compound & symmetry & case & theory & remark & result \\
\hline
tungstenite (WS2) & P63/mmc & (N_S–H_i) defect complex, 2H polytype, at the measured lattice, charge 0, C3v symmetry, local vibrational mode: the 4th highest of 4, 2-fold degenerate & r2SCAN & - & harmonic wavenumber 549 1/cm; harmonic wavenumber with deuterium substituted for the hydrogen atom of the defect 506 1/cm; harmonic LVM frequency (defect nitrogen as ¹⁵N instead of ¹⁴N) 533 1/cm \\
wurtzite AlN & P63mc & Os on Al's site, charge 0, spin 1/2, about Cs symmetry & HSE06 & - & integrated spin density summed over all Al sites 0.09 electrons; integrated spin density summed over all N sites 0.26 electrons; integrated spin density summed over all Os sites 0.65 electrons \\
H transfer to the surface (Si2H6* → SiH3SiH2* + H*) on the Si-terminated NbSi2(10-12) slab with a preadsorbed I layer of 5.2 atoms nm⁻² & - & 1.53 nm² of surface per periodic cell & harmonic transition-state theory on r2SCAN+rVV10//rev-vdW-DF2 & the same calculation in rev-vdW-DF2 missed its lab check on clean surfaces' barriers; the layer rearranges into a higher form than its reference, and a lower one may exist; no saddle, as the path falls straight to the products & log10 of the reverse rate constant in s⁻¹ at 300 °C, per site at unit coverages 7.0 \\
monoclinic HfO2 & - & (Si_Hf–Si_Hf) defect complex, global-minimum configuration found for each charge state & HSE06 & not checked against measurements & (+1/0) donor level above the valence band 0.90 eV; ∂(ε(+1/0) − E_VBM)/∂P -7 meV/GPa; pressure coefficient of the energy separation from the (+1/0) level up to the CBM 8 meV/GPa \\
Co(CO)3(NO)(ads) → Co(CO)2(NO)(ads) + CO(ads) on CoAl(110) (Al/Co termination, Al precoverage 14.3 nm⁻²) & - & 0.91 nm² of surface per periodic cell & rev-vdW-DF2 & this method missed its lab check on clean surfaces' barriers; the surface itself rearranges; only an estimate, as no saddle converged & transition-state energy referenced to the vapor-phase reactant -2.46 eV; ΔΔE_TS (covered − clean, each vs. gas phase) 0.23 eV \\
hydroxylated (0001) surface of wurtzite ZnO with 5.6 bridging OH groups per nm² & - & surface Zn atom (bonded to 3 O, and to N of the adsorbate; 1.1 Å below the adsorbate-free surface's top heavy atom) beside the adsorbed product of the step O-H* + Sn(iPr)(NMe2)3 → O-Sn(iPr)(NMe2)2* + HNMe2, surface coverage 0.92 nm⁻² & r2SCAN ΔSCF on r2SCAN+rVV10 geometries & its lab check passed, but had no case like this; the slab has an unscreened polarization field; the product may have lower forms & core-hole screening contribution to the Zn 2p3/2 BE shift relative to the substrate signal 0.06 eV \\
amorphous indium-gallium oxide (1:5 In:Ga) & - & O atom (bonded to 1 In and 2 Ga; 3.56 Å from the defect) at interstitial H (charge -1; as a hydroxyl; nearest metals Ga at 2.6 Å, In at 2.7 Å, Ga at 2.8 Å, Ga at 2.9 Å and Ga at 3.2 Å) & LAK on r2SCAN geometries & such values missed their lab check; a learned potential made the glass; metals trap two of the electrons, and in HSE06 such forms are almost never as stable as charge +1; includes a lasting rearrangement of the glass & electric quadrupole coupling constant C_Q of the O-17 nucleus -3.86 MHz \\
PtS2 monolayer supported on a polar α-In2Se3-like Al2Te3 monolayer & - & PtS2 (2×2) rotated 30° on the six-coordinate face of the polar monolayer (√3×√3), the latter strained to match and polarized away from the interface & optB86b-vdW & not checked against measurements; sensitive to the choice of valence shells & interlayer cohesive energy 17.49 meV Å⁻²; vertical separation between the closest atomic planes of neighboring layers 3.430 Å \\
Si on Ga's site with added H near the interface of Si3N4 on the polar faces of GaN & - & d = 5.9 Å into GaN, interface 1: Ga-polar GaN(0001)/Si3N4 & r2SCAN & one site in one model; not checked against measurements & H binding energy E_b (free-atom reference, positive if bound, E_F at the GaN CBM) 0.95 eV \\
perovskite SrZrO3 with 1 La and 1 Na both substituting for Sr per 8 formula units & - & lowest-energy ordering sampled, stress-free Pm structure, pseudocubic axes labeled so that a ≤ b ≤ c & LDA & the same calculation in PBEsol on the r2SCAN+rVV10 structure missed its lab check & ε_∞ along a 4.66; high-frequency relative permittivity ε_∞ in the b direction 4.70; clamped-ion dielectric constant in the c direction 4.69 \\
Si(110)–SiO2 interface & - & Si atom (bonded to 3 Si at 2.35 to 2.42 Å; 3.5 Å from the defect's centre; 6.8 Å into the Si from the other interface) at a Si vacancy (charge -2; 8.6 Å into the Si from the interface) in a stack & PBEsol ΔSCF on HSE06 geometries & atoms' shifts narrowly missed their lab check; one small model of the interface; the frozen core made Si's shifts 12% too large in test molecules & binding-energy shift of the Si 2p photoemission line from its mean position in the defect-free Si interior -0.92 eV; initial-state contribution to the Si 2p core-level shift relative to the mean line position inside the defect-free Si -0.76 eV; Si 2p XPS shift, screening part (ref. average peak position inside defect-free silicon) -0.16 eV \\
amorphous In-Zn oxide (In:Zn = 2:1) & - & O atom (bonded to 2 In and 1 Zn; 3.20 Å from the defect) at two interstitial H from a split H2 (charge 0; as one H on metal and a hydroxyl; the metals nearest to either H are Zn at 1.7 Å, In at 2.1 Å, In at 2.6 Å, In at 2.8 Å and In at 2.9 Å) & r2SCAN & not checked against measurements; a learned potential made the glass; with the core hole its sign may differ & O 1s binding energy shift in the initial-state approximation, relative to the O mean in the pristine film -0.03 eV; initial-state ΔBE(O 1s) vs. the same atom without the defect 0.07 eV \\